* Br₂ClTl₃ (Immm): r²SCAN+rVV10 chlorine 3p band centre (filled states only, valence band top at zero) -2.40 eV
* Zr4MnBi2 (I4/mcm): r2SCAN meta-GGA average volume per atom 23.9 Å³/atom